water attack on the Si-H bond of the SiH(GeH$_3$)$_2$-H cluster (model for SiGe), aided by NH$_3$, in aqueous solution (3 further explicit waters, etchant at 1 mol/L, associative path) was studied in ωB97M-V/SMD//B3LYP-D4 (remark: this method missed its lab check; rough, as its top isn't a saddle), where its ΔG‡ at 25 °C (maximum rise in G from the reactants or any prior minimum) equals 102.8 kJ mol⁻¹, its lg(k/s⁻¹) per bond from Eyring theory at 25 °C and c(etchant) = 1 mol/L equals -5.2 and its log_10 of the per-bond second-order Eyring rate constant (M⁻¹ s⁻¹) at 25 °C in the dilute limit equals -5.2. Within LC-ωPBE-D3(BJ)/SMD//B3LYP-D4, the Si-C bond-breaking step in wet etching of low-k SiCOH (modeled by the Si(OH)F$_2$-CH$_3$ cluster) by H$_3$PO$_4$ in water (3 further explicit waters, etchant at 1 mol/L, associative path) (remark: this method missed its lab check) is found to have a ΔG‡ at 25 °C (maximum rise in G from the reactants or any prior minimum) of 164.3 kJ mol⁻¹ and a lg(k/s⁻¹) per bond from Eyring theory at 25 °C and c(etchant) = 1 mol/L of -16.0. the aqueous cleavage of the In-N bond of InF2(H2O)-NHIn(OH)2(H2O) (a cluster model of InN) by HF (3 further explicit waters, etchant at 1 mol/L, a path on which the metal first binds the new group) was studied in ωB97M-V/SMD//B3LYP-D4 (remark: this method missed its lab check; the metal has fewer neighbors than in many solids, so may react far more easily than its film; the metal may hold too few waters; ωB97M-V's barriers on metals are below measured ones; forms with a further bridge, which can be much lower, were left out), where its ΔG‡ at 25 °C (maximum rise in G from the reactants or any prior minimum) equals 76.9 kJ mol⁻¹ and its lg(k/s⁻¹) per bond from Eyring theory at 25 °C and c(etchant) = 1 mol/L equals -0.7. the SiF$_3$-CH$_2$F cluster (modelling a low-k film, as deposited or after a plasma) undergoing Si-C bond cleavage by HF$_2$⁻ in water (3 further explicit waters, etchant at 1 mol/L, associative path) was studied in r²SCAN-D4/SMD//B3LYP-D4 (remark: this method missed its lab check), where its ΔG‡ at 25 °C (maximum rise in G from the reactants or any prior minimum) equals 84.9 kJ mol⁻¹ and its lg(k/s⁻¹) per bond from Eyring theory at 25 °C and c(etchant) = 1 mol/L equals -2.1.